Relaxed structures from a DFT study of Cu substituting for Si at the coincidence interface of Si-terminated NiSi2(111) with N-terminated TiN(111)

They can include metastable forms and reference structures, such as a clean host or a free molecule. Learned potentials proposed many of the starting structures, and made any amorphous part.

A slab (CuN48Ni36Si71Ti36), relaxed in r2SCAN with the first 45 atoms held:
192
Lattice="9.52 3.2978 0 -7.616 6.5957 0 0 0 37.05" pbc="T T F"
Ti 0.306 1.656 12.431
Ti 2.287 3.661 12.417
Ti -0.454 4.377 12.404
Ti -3.348 4.911 12.533
Ti 3.202 8.759 12.548
Ti -2.504 2.222 12.554
Ti 5.094 3.204 12.62
Ti 4.212 5.913 12.556
Ti 1.45 6.527 12.563
Ti -1.447 7.036 12.591
Ti -4.405 7.54 12.559
Ti 0.417 9.352 12.62
N 1.895 2.041 13.598
N -0.888 2.814 13.59
N 1.159 4.834 13.589
N 6.697 3.858 13.659
N -1.688 5.34 13.724
N 0.177 7.631 13.656
N -2.803 8.081 13.655
N 0.099 0.089 13.759
N -3.789 3.319 13.809
N 3.753 4.257 13.755
N -4.71 5.871 13.808
N 3.059 7.093 13.819
Si -4.98 4.329 14.694
Si 1.004 1.163 14.906
Si -1.187 4.036 14.895
Si 2.369 4.491 14.895
Si 6.536 4.207 15.338
Si 0.58 7.601 15.334
Si -3.011 7.752 15.336
Ni -3.132 3.182 15.876
Ni -4.908 6.486 15.88
Ni 2.627 6.594 15.879
Ni 0.74 3.223 16.095
Ni 8.427 3.162 16.114
Ni 4.562 3.312 16.117
Ni -1.251 6.493 16.138
Si -1.142 2.089 16.631
Si 2.664 2.154 16.641
Si 0.696 5.419 16.644
Si -3.08 5.336 16.718
Si 4.481 5.473 16.72
Si -1.163 8.72 16.693
Si 2.723 8.744 16.725
N 1.996 2.124 6.501
N -0.874 2.677 6.5
N -3.728 3.229 6.519
N 6.744 3.774 6.528
N 3.9 4.327 6.516
N 1.041 4.886 6.5
N -1.82 5.434 6.512
N -4.672 5.974 6.518
N 2.944 7.082 6.52
N 0.085 7.636 6.526
N -2.762 8.175 6.526
N 1.986 9.821 6.516
Ti -1.184 1.028 7.331
Ti 3.579 2.681 7.33
Ti 0.721 3.23 7.297
Ti -2.134 3.782 7.318
Ti -4.992 4.329 7.335
Ti 5.485 4.878 7.342
Ti 2.627 5.426 7.322
Ti -0.233 5.98 7.326
Ti -3.09 6.533 7.337
Ti -5.947 7.078 7.322
Ti 1.67 8.173 7.342
Ti -1.183 8.726 7.362
N 0.393 1.575 8.839
N 2.318 3.772 8.839
N -0.547 4.34 8.835
N 5.162 3.218 8.886
N -3.403 4.881 8.879
N -6.265 5.429 8.883
N 7.048 5.429 8.867
N 4.211 5.973 8.883
N 1.366 6.543 8.866
N -1.489 7.083 8.881
N -4.349 7.61 8.865
N 0.394 9.285 8.886
Ti 1.992 2.112 9.978
Ti -0.881 2.685 9.973
Ti 3.898 4.327 10.013
Ti 1.054 4.89 9.973
Ti -1.818 5.434 9.998
Ti -4.673 5.966 10.036
Ti -7.534 6.525 10.013
Ti 5.786 6.53 10.035
Ti 2.951 7.086 10.043
Ti 6.732 3.783 10.066
Ti 0.102 7.642 10.062
Ti -2.766 8.159 10.06
N 0.719 3.228 11.178
N -2.138 3.797 11.239
N 2.64 5.42 11.249
N -5.958 7.066 11.249
N 3.586 2.629 11.268
N -4.992 4.328 11.297
N 8.29 4.347 11.269
N 5.463 4.866 11.301
N -0.192 6.013 11.259
N -3.068 6.52 11.29
N 1.669 8.198 11.3
N -1.183 8.73 11.346
Si -3.106 3.205 18.186
Si -4.939 6.489 18.189
Si 2.655 6.558 18.192
Si 0.735 3.22 18.308
Si 8.414 3.222 18.322
Si 4.514 3.267 18.325
Si -1.184 6.473 18.34
Ni -1.207 2.129 19.033
Ni 2.644 2.076 19.03
Ni 0.776 5.446 19.04
Ni -1.165 8.728 19.022
Ni -3.086 5.373 19.087
Ni 4.526 5.455 19.094
Ni 2.693 8.724 19.096
Si 0.724 1.037 19.811
Si -1.147 4.316 19.796
Si 2.64 4.3 19.798
Si 6.434 4.331 19.823
Si -3.067 7.598 19.787
Si 0.754 7.634 19.796
Si -4.971 4.318 19.869
Si -1.185 2.119 21.374
Si 2.636 2.107 21.365
Si -3.078 5.395 21.395
Si 0.751 5.418 21.37
Si 4.551 5.434 21.405
Si -1.167 8.726 21.37
Si 2.655 8.722 21.403
Ni 0.713 1.04 22.148
Ni -1.144 4.311 22.113
Ni 2.651 4.293 22.122
Ni -3.068 7.613 22.093
Ni 0.732 7.625 22.113
Ni -4.972 4.319 22.198
Ni 6.447 4.324 22.166
Si 4.567 3.208 22.932
Si -4.988 6.546 22.902
Si -1.172 6.495 22.893
Si 2.625 6.506 22.898
Si -3.039 3.223 22.956
Si 0.729 3.224 22.965
Si 8.344 3.221 22.95
Si -3.069 7.617 24.439
Si -1.148 4.25 24.548
Si -4.977 4.347 24.504
Si 2.653 4.31 24.471
Si 0.697 7.583 24.46
Si 0.627 1.09 24.577
Si 6.527 4.35 24.585
Ni -1.208 6.488 25.129
Ni 8.336 3.129 25.227
Ni 4.581 3.194 25.219
Ni -3.094 3.275 25.23
Ni 2.608 6.499 25.172
Ni -4.996 6.578 25.159
Ni 0.796 3.281 25.265
Si 4.536 5.418 25.91
Si 2.657 2.161 26.038
Si 2.64 8.677 25.964
Si -3.07 5.459 26.121
Si 0.655 5.463 26.101
Si -1.176 8.628 26.117
Ni -1.132 2.092 26.579
Si -5.056 6.559 27.394
Si -3.047 3.201 27.549
Si 8.372 3.207 27.541
Si 2.615 6.435 27.532
Si 0.715 3.164 27.634
Si 4.544 3.19 27.573
Cu -1.241 6.542 27.565
Ni 4.551 5.38 28.098
Ni 2.707 8.56 28.223
Ni 2.718 2.092 28.348
Ni 6.482 2.278 28.442
Ni 0.78 5.351 28.393
Ni -3.314 5.393 28.46
Ni 0.511 1.048 28.594
Si -1.236 4.547 29.027
Si -2.948 7.627 28.986
Si 0.707 7.58 29.003
Si -1.296 2.183 29.082
Si 2.699 4.332 29.128
Si 4.472 7.397 29.22
Si 6.158 4.328 29.396
Si -5.203 6.694 29.835
Si 1.955 9.413 30.309
Si 4.349 5.376 30.568

A slab (CuN48Ni36Si71Ti36), relaxed in r2SCAN with the first 45 atoms held:
192
Lattice="9.52 3.2978 0 -7.616 6.5957 0 0 0 37.05" pbc="T T F"
Ti 0.306 1.656 12.431
Ti 2.287 3.661 12.417
Ti -0.454 4.377 12.404
Ti -3.348 4.911 12.533
Ti 3.202 8.759 12.548
Ti -2.504 2.222 12.554
Ti 5.094 3.204 12.62
Ti 4.212 5.913 12.556
Ti 1.45 6.527 12.563
Ti -1.447 7.036 12.591
Ti -4.405 7.54 12.559
Ti 0.417 9.352 12.62
N 1.895 2.041 13.598
N -0.888 2.814 13.59
N 1.159 4.834 13.589
N 6.697 3.858 13.659
N -1.688 5.34 13.724
N 0.177 7.631 13.656
N -2.803 8.081 13.655
N 0.099 0.089 13.759
N -3.789 3.319 13.809
N 3.753 4.257 13.755
N -4.71 5.871 13.808
N 3.059 7.093 13.819
Si -4.98 4.329 14.694
Si 1.004 1.163 14.906
Si -1.187 4.036 14.895
Si 2.369 4.491 14.895
Si 6.536 4.207 15.338
Si 0.58 7.601 15.334
Si -3.011 7.752 15.336
Ni -3.132 3.182 15.876
Ni -4.908 6.486 15.88
Ni 2.627 6.594 15.879
Ni 0.74 3.223 16.095
Ni 8.427 3.162 16.114
Ni 4.562 3.312 16.117
Ni -1.251 6.493 16.138
Si -1.142 2.089 16.631
Si 2.664 2.154 16.641
Si 0.696 5.419 16.644
Si -3.08 5.336 16.718
Si 4.481 5.473 16.72
Si -1.163 8.72 16.693
Si 2.723 8.744 16.725
N 1.996 2.124 6.501
N -0.874 2.677 6.5
N -3.728 3.229 6.519
N 6.744 3.774 6.528
N 3.9 4.327 6.516
N 1.041 4.886 6.5
N -1.819 5.434 6.512
N -4.672 5.974 6.518
N 2.944 7.082 6.52
N 0.085 7.636 6.526
N -2.762 8.175 6.526
N 1.986 9.821 6.516
Ti -1.184 1.028 7.331
Ti 3.579 2.681 7.33
Ti 0.721 3.23 7.297
Ti -2.134 3.782 7.318
Ti -4.991 4.329 7.335
Ti 5.485 4.878 7.342
Ti 2.627 5.426 7.322
Ti -0.233 5.98 7.326
Ti -3.09 6.533 7.337
Ti -5.947 7.078 7.322
Ti 1.67 8.173 7.342
Ti -1.183 8.726 7.362
N 0.393 1.575 8.839
N 2.318 3.772 8.838
N -0.547 4.34 8.835
N 5.162 3.218 8.886
N -3.403 4.881 8.879
N -6.265 5.429 8.883
N 7.048 5.429 8.867
N 4.211 5.973 8.883
N 1.366 6.543 8.866
N -1.489 7.083 8.881
N -4.349 7.61 8.865
N 0.394 9.285 8.886
Ti 1.992 2.112 9.978
Ti -0.881 2.685 9.974
Ti 3.898 4.327 10.013
Ti 1.054 4.89 9.973
Ti -1.818 5.434 9.998
Ti -4.673 5.966 10.036
Ti -7.534 6.525 10.014
Ti 5.786 6.53 10.035
Ti 2.951 7.086 10.043
Ti 6.732 3.783 10.066
Ti 0.102 7.642 10.062
Ti -2.766 8.16 10.06
N 0.719 3.228 11.178
N -2.138 3.797 11.239
N 2.64 5.42 11.249
N -5.958 7.066 11.249
N 3.586 2.629 11.268
N -4.992 4.328 11.297
N 8.29 4.347 11.269
N 5.463 4.866 11.301
N -0.192 6.013 11.259
N -3.068 6.52 11.29
N 1.669 8.198 11.3
N -1.183 8.73 11.346
Si -3.11 3.208 18.184
Si -4.942 6.489 18.191
Si 2.652 6.558 18.192
Si 0.739 3.222 18.31
Si 8.414 3.232 18.321
Si 4.516 3.264 18.323
Si -1.183 6.475 18.34
Ni -1.211 2.144 19.033
Ni 2.651 2.075 19.036
Ni 0.775 5.449 19.043
Ni -1.157 8.733 19.017
Ni -3.086 5.377 19.086
Ni 4.522 5.449 19.085
Ni 2.684 8.723 19.097
Si 0.719 1.042 19.799
Si -1.149 4.327 19.812
Si 2.638 4.301 19.799
Si 6.434 4.335 19.819
Si -3.056 7.601 19.791
Si 0.748 7.633 19.812
Si -4.973 4.315 19.85
Si -1.189 2.142 21.374
Si 2.643 2.105 21.368
Si -3.08 5.402 21.393
Si 0.748 5.424 21.377
Si 4.544 5.426 21.395
Si -1.158 8.733 21.366
Si 2.643 8.722 21.403
Ni 0.703 1.05 22.12
Ni -1.149 4.338 22.143
Ni 2.642 4.292 22.125
Ni -3.042 7.616 22.099
Ni 0.721 7.621 22.143
Ni 6.448 4.333 22.161
Ni 4.541 7.604 22.165
Si -4.991 6.544 22.843
Si -3.049 3.234 22.95
Si 4.566 3.213 22.926
Si 8.348 3.232 22.945
Si 2.627 6.504 22.901
Si 0.722 3.221 22.969
Si -1.173 6.506 22.974
Si -3.069 7.617 24.446
Si -4.993 4.34 24.474
Si 2.65 4.293 24.478
Si 0.709 7.59 24.491
Si 0.637 1.086 24.563
Si -1.16 4.273 24.572
Si 6.531 4.368 24.572
Ni -4.999 6.565 25.04
Ni 8.343 3.134 25.218
Ni 4.568 3.204 25.209
Ni -3.096 3.285 25.222
Ni 2.61 6.502 25.175
Ni 0.782 3.273 25.268
Ni -1.208 6.504 25.289
Si 4.537 5.428 25.901
Si 2.701 8.726 26.016
Si 2.634 2.094 26.082
Si 0.717 5.434 26.06
Si -3.175 5.473 26.11
Si -1.187 8.709 26.06
Ni -1.153 2.066 26.571
Cu -4.992 6.59 27.366
Si -3.027 3.233 27.539
Si 8.369 3.159 27.527
Si 2.589 6.459 27.534
Si 0.662 3.189 27.637
Si 4.503 3.223 27.556
Si -1.23 6.556 27.644
Ni 4.55 5.429 28.088
Ni 2.648 8.54 28.283
Ni 2.659 2.236 28.409
Ni 0.667 5.422 28.365
Ni -1.194 8.773 28.376
Ni 0.484 1.06 28.549
Ni -3.098 5.417 28.467
Si -3.085 7.672 29.048
Si -1.345 2.1 29.062
Si 2.669 4.416 29.124
Si 0.726 7.643 29.108
Si -1.205 4.455 29.196
Si 4.539 7.467 29.163
Si 6.104 4.279 29.377
Si -5.237 6.651 29.653
Si 2.016 9.532 30.387
Si 4.35 5.436 30.547

A slab (CuN48Ni36Si71Ti36), relaxed in r2SCAN with the first 45 atoms held:
192
Lattice="9.52 3.2978 0 -7.616 6.5957 0 0 0 37.05" pbc="T T F"
Ti 0.306 1.656 12.431
Ti 2.287 3.661 12.417
Ti -0.454 4.377 12.404
Ti -3.348 4.911 12.533
Ti 3.202 8.759 12.548
Ti -2.504 2.222 12.554
Ti 5.094 3.204 12.62
Ti 4.212 5.913 12.556
Ti 1.45 6.527 12.563
Ti -1.447 7.036 12.591
Ti -4.405 7.54 12.559
Ti 0.417 9.352 12.62
N 1.895 2.041 13.598
N -0.888 2.814 13.59
N 1.159 4.834 13.589
N 6.697 3.858 13.659
N -1.688 5.34 13.724
N 0.177 7.631 13.656
N -2.803 8.081 13.655
N 0.099 0.089 13.759
N -3.789 3.319 13.809
N 3.753 4.257 13.755
N -4.71 5.871 13.808
N 3.059 7.093 13.819
Si -4.98 4.329 14.694
Si 1.004 1.163 14.906
Si -1.187 4.036 14.895
Si 2.369 4.491 14.895
Si 6.536 4.207 15.338
Si 0.58 7.601 15.334
Si -3.011 7.752 15.336
Ni -3.132 3.182 15.876
Ni -4.908 6.486 15.88
Ni 2.627 6.594 15.879
Ni 0.74 3.223 16.095
Ni 8.427 3.162 16.114
Ni 4.562 3.312 16.117
Ni -1.251 6.493 16.138
Si -1.142 2.089 16.631
Si 2.664 2.154 16.641
Si 0.696 5.419 16.644
Si -3.08 5.336 16.718
Si 4.481 5.473 16.72
Si -1.163 8.72 16.693
Si 2.723 8.744 16.725
N 1.996 2.124 6.501
N -0.874 2.677 6.5
N -3.728 3.228 6.519
N 6.744 3.774 6.528
N 3.9 4.327 6.516
N 1.041 4.886 6.5
N -1.82 5.434 6.512
N -4.672 5.973 6.518
N 2.944 7.082 6.52
N 0.085 7.636 6.526
N -2.762 8.175 6.526
N 1.986 9.821 6.516
Ti -1.184 1.028 7.331
Ti 3.579 2.681 7.33
Ti 0.721 3.23 7.298
Ti -2.134 3.782 7.318
Ti -4.991 4.329 7.335
Ti 5.485 4.878 7.342
Ti 2.627 5.426 7.322
Ti -0.233 5.98 7.326
Ti -3.089 6.533 7.337
Ti -5.946 7.077 7.322
Ti 1.67 8.173 7.342
Ti -1.183 8.726 7.362
N 0.393 1.575 8.839
N 2.318 3.772 8.839
N -0.547 4.34 8.835
N 5.162 3.218 8.886
N -3.403 4.881 8.879
N -6.265 5.429 8.883
N 7.048 5.429 8.867
N 4.211 5.973 8.883
N 1.366 6.543 8.866
N -1.489 7.082 8.881
N -4.349 7.61 8.866
N 0.394 9.285 8.886
Ti 1.992 2.111 9.978
Ti -0.881 2.685 9.974
Ti 3.898 4.327 10.013
Ti 1.054 4.89 9.973
Ti -1.818 5.434 9.998
Ti -4.673 5.966 10.036
Ti -7.534 6.525 10.013
Ti 5.785 6.53 10.035
Ti 2.952 7.086 10.043
Ti 6.732 3.783 10.067
Ti 0.102 7.642 10.062
Ti -2.767 8.159 10.06
N 0.719 3.228 11.178
N -2.138 3.797 11.239
N 2.64 5.42 11.249
N -5.958 7.066 11.249
N 3.586 2.629 11.268
N -4.992 4.328 11.297
N 8.289 4.347 11.269
N 5.463 4.866 11.301
N -0.192 6.013 11.258
N -3.068 6.52 11.29
N 1.669 8.198 11.3
N -1.183 8.73 11.346
Si -3.108 3.209 18.185
Si -4.942 6.49 18.189
Si 2.652 6.561 18.191
Si 0.738 3.221 18.308
Si 8.412 3.23 18.321
Si 4.514 3.269 18.323
Si -1.185 6.474 18.34
Ni -1.209 2.14 19.036
Ni 2.65 2.075 19.035
Ni 0.775 5.449 19.041
Ni -1.165 8.73 19.018
Ni -3.088 5.378 19.091
Ni 4.522 5.458 19.091
Ni 2.686 8.727 19.098
Si 0.723 1.042 19.808
Si -1.147 4.325 19.806
Si 2.639 4.301 19.797
Si 6.433 4.334 19.813
Si -3.061 7.601 19.801
Si 0.749 7.635 19.803
Si -4.974 4.321 19.862
Si -1.184 2.135 21.373
Si 2.646 2.104 21.365
Si -3.077 5.403 21.397
Si 0.752 5.424 21.369
Si 4.548 5.436 21.396
Si -1.163 8.729 21.364
Si 2.647 8.727 21.403
Ni 0.712 1.05 22.141
Ni -1.142 4.333 22.136
Ni 2.649 4.292 22.122
Ni -3.05 7.615 22.121
Ni 0.724 7.626 22.13
Ni -4.977 4.322 22.191
Ni 6.447 4.327 22.152
Si -3.042 3.225 22.931
Si 4.57 3.221 22.929
Si 8.345 3.233 22.939
Si -1.164 6.502 22.949
Si 2.625 6.503 22.887
Si -4.992 6.552 22.883
Si 0.73 3.227 22.969
Si -4.984 4.33 24.487
Si 2.659 4.308 24.468
Si -3.056 7.628 24.455
Si 0.707 7.588 24.469
Si 0.639 1.091 24.564
Si -1.147 4.26 24.558
Si 6.523 4.361 24.562
Ni -4.984 6.577 25.133
Ni 8.342 3.142 25.218
Ni 4.573 3.213 25.226
Ni -3.086 3.259 25.199
Ni 2.61 6.494 25.161
Ni 0.791 3.276 25.279
Ni -1.19 6.504 25.256
Si 4.543 5.44 25.946
Si 2.659 8.687 25.927
Si 2.655 2.159 26.028
Si -3.112 5.426 26.01
Si 0.73 5.438 26.069
Si -1.171 8.708 26.058
Ni -1.163 2.092 26.608
Si -5.027 6.586 27.389
Si -3.062 3.227 27.547
Si 8.399 3.199 27.548
Si 4.541 3.251 27.584
Si 2.596 6.448 27.572
Si -1.212 6.567 27.609
Si 0.683 3.168 27.664
Ni 2.716 8.599 28.147
Ni 4.537 5.46 28.151
Ni 2.702 2.142 28.322
Ni -3.148 5.486 28.28
Ni 0.651 5.407 28.37
Ni -1.143 8.771 28.362
Ni 0.524 1.051 28.662
Si -1.358 2.08 29.074
Si -1.28 4.446 29.106
Si 2.64 4.357 29.14
Si 0.799 7.631 29.091
Si -3.026 7.669 29.074
Si 6.095 4.243 29.434
Cu 4.524 7.522 29.489
Si -5.175 6.61 29.803
Si 2.049 9.353 30.352
Si 4.312 5.342 30.545

A slab (CuN48Ni36Si71Ti36), relaxed in r2SCAN with the first 45 atoms held:
192
Lattice="9.52 3.2978 0 -7.616 6.5957 0 0 0 37.05" pbc="T T F"
Ti 0.306 1.656 12.431
Ti 2.287 3.661 12.417
Ti -0.454 4.377 12.404
Ti -3.348 4.911 12.533
Ti 3.202 8.759 12.548
Ti -2.504 2.222 12.554
Ti 5.094 3.204 12.62
Ti 4.212 5.913 12.556
Ti 1.45 6.527 12.563
Ti -1.447 7.036 12.591
Ti -4.405 7.54 12.559
Ti 0.417 9.352 12.62
N 1.895 2.041 13.598
N -0.888 2.814 13.59
N 1.159 4.834 13.589
N 6.697 3.858 13.659
N -1.688 5.34 13.724
N 0.177 7.631 13.656
N -2.803 8.081 13.655
N 0.099 0.089 13.759
N -3.789 3.319 13.809
N 3.753 4.257 13.755
N -4.71 5.871 13.808
N 3.059 7.093 13.819
Si -4.98 4.329 14.694
Si 1.004 1.163 14.906
Si -1.187 4.036 14.895
Si 2.369 4.491 14.895
Si 6.536 4.207 15.338
Si 0.58 7.601 15.334
Si -3.011 7.752 15.336
Ni -3.132 3.182 15.876
Ni -4.908 6.486 15.88
Ni 2.627 6.594 15.879
Ni 0.74 3.223 16.095
Ni 8.427 3.162 16.114
Ni 4.562 3.312 16.117
Ni -1.251 6.493 16.138
Si -1.142 2.089 16.631
Si 2.664 2.154 16.641
Si 0.696 5.419 16.644
Si -3.08 5.336 16.718
Si 4.481 5.473 16.72
Si -1.163 8.72 16.693
Si 2.723 8.744 16.725
N 1.996 2.124 6.501
N -0.874 2.677 6.5
N -3.728 3.229 6.519
N 6.744 3.774 6.528
N 3.9 4.328 6.516
N 1.041 4.886 6.5
N -1.819 5.434 6.512
N -4.672 5.974 6.518
N 2.944 7.082 6.52
N 0.085 7.636 6.527
N -2.762 8.175 6.526
N 1.986 9.821 6.516
Ti -1.184 1.028 7.331
Ti 3.579 2.681 7.33
Ti 0.721 3.23 7.298
Ti -2.134 3.782 7.318
Ti -4.991 4.329 7.335
Ti 5.485 4.878 7.342
Ti 2.627 5.426 7.323
Ti -0.233 5.98 7.326
Ti -3.09 6.533 7.337
Ti -5.946 7.078 7.322
Ti 1.67 8.173 7.343
Ti -1.183 8.726 7.362
N 0.393 1.575 8.839
N 2.318 3.772 8.839
N -0.547 4.34 8.835
N 5.162 3.218 8.886
N -3.403 4.881 8.879
N -6.265 5.43 8.883
N 7.048 5.429 8.867
N 4.211 5.973 8.883
N 1.366 6.543 8.866
N -1.489 7.083 8.881
N -4.349 7.61 8.866
N 0.394 9.285 8.886
Ti 1.992 2.112 9.978
Ti -0.881 2.685 9.974
Ti 3.898 4.327 10.014
Ti 1.054 4.89 9.973
Ti -1.818 5.434 9.998
Ti -4.673 5.966 10.036
Ti -7.534 6.525 10.014
Ti 5.785 6.53 10.035
Ti 2.951 7.086 10.043
Ti 6.732 3.783 10.067
Ti 0.102 7.642 10.062
Ti -2.766 8.16 10.06
N 0.719 3.228 11.178
N -2.138 3.797 11.239
N 2.64 5.42 11.249
N -5.958 7.066 11.249
N 3.586 2.629 11.268
N -4.992 4.328 11.297
N 8.289 4.347 11.269
N 5.463 4.866 11.301
N -0.192 6.013 11.259
N -3.068 6.52 11.29
N 1.669 8.198 11.301
N -1.183 8.73 11.346
Si -3.106 3.208 18.186
Si -4.944 6.487 18.188
Si 2.65 6.559 18.19
Si 0.739 3.217 18.308
Si 8.408 3.228 18.323
Si 4.512 3.27 18.324
Si -1.188 6.473 18.339
Ni -1.204 2.138 19.039
Ni 2.649 2.071 19.038
Ni 0.771 5.443 19.034
Ni -1.171 8.727 19.02
Ni -3.09 5.376 19.088
Ni 4.521 5.463 19.09
Ni 2.682 8.724 19.096
Si 0.724 1.036 19.813
Si -1.152 4.324 19.805
Si 2.638 4.301 19.788
Si 6.431 4.334 19.807
Si -3.066 7.595 19.807
Si 0.745 7.63 19.797
Si -4.976 4.326 19.867
Si -1.18 2.134 21.376
Si 2.643 2.097 21.37
Si -3.084 5.405 21.397
Si 0.749 5.418 21.361
Si 4.546 5.445 21.395
Si -1.172 8.728 21.364
Si 2.64 8.724 21.402
Ni -1.149 4.334 22.135
Ni 2.651 4.29 22.107
Ni 6.447 4.333 22.139
Ni -3.059 7.608 22.134
Ni 0.714 7.616 22.117
Ni 0.713 1.037 22.153
Ni -4.984 4.337 22.2
Si -3.049 3.229 22.928
Si 0.731 3.223 22.941
Si 4.572 3.22 22.913
Si 8.337 3.223 22.927
Si 2.619 6.503 22.874
Si -4.997 6.556 22.936
Si -1.174 6.5 22.958
Si 2.661 4.298 24.447
Si -4.992 4.36 24.5
Si 6.529 4.371 24.546
Si -3.068 7.623 24.473
Si 0.696 7.582 24.451
Si 0.623 1.089 24.589
Si -1.157 4.266 24.553
Ni 2.607 6.493 25.145
Ni 8.319 3.123 25.196
Ni 4.588 3.211 25.197
Ni -3.104 3.279 25.196
Ni 0.789 3.283 25.231
Ni -4.99 6.591 25.227
Ni -1.2 6.51 25.275
Si 4.539 5.425 25.896
Si 2.633 8.693 25.901
Si 2.657 2.18 26.03
Si -3.108 5.436 26.044
Si 0.719 5.435 26.042
Si -1.176 8.712 26.078
Ni -1.134 2.058 26.506
Si -3.005 3.213 27.518
Si 8.366 3.187 27.548
Si 2.594 6.445 27.503
Si 0.651 3.189 27.589
Si 4.545 3.23 27.555
Si -5.037 6.592 27.57
Si -1.19 6.57 27.642
Ni 4.561 5.44 28.087
Ni 2.653 8.573 28.095
Ni 2.681 2.255 28.323
Ni -3.125 5.442 28.322
Ni 0.686 5.406 28.338
Ni -1.19 8.759 28.407
Ni 0.561 1.09 28.583
Si -1.328 2.111 28.99
Si 2.681 4.446 29.12
Si -1.22 4.468 29.143
Si 4.531 7.534 29.116
Si -3.088 7.631 29.145
Si 0.801 7.659 29.125
Si 6.13 4.284 29.361
Si 2.208 0.921 30.133
Cu 2.788 8.926 30.347
Si 4.375 5.479 30.518
